crystal & symmetry & case & method & true shear stress at a shear strain of 1.4% [GPa] & true shear stress at a shear strain of 3.5% [GPa] & true shear stress at a shear strain of 7% [GPa] & true shear stress at a shear strain of 10.5% [GPa] & true shear stress at a shear strain of 14% [GPa] & true shear stress at a shear strain of 17.5% [GPa] \\
\hline
Ga2O3 & C2/m & β-gallia-type structure, axes b < c < a, β = 104°, in shear on (100) along [011], other stresses relaxed & r2SCAN & 1.25 & 3.10 & 6.17 & 9.28 & 12.3 & 15.1 \\